Simulation summary

Compound	Space group	Case	Theory	Density of states N(E) averaged over approximately EF ± 0.4 eV [states/eV per atom]
rhodium tin antimonide (Rh6SnSb)	Fm-3m	point defect V_Sn⁰, 32-atom host supercell	DFT (PBEsol)	1.091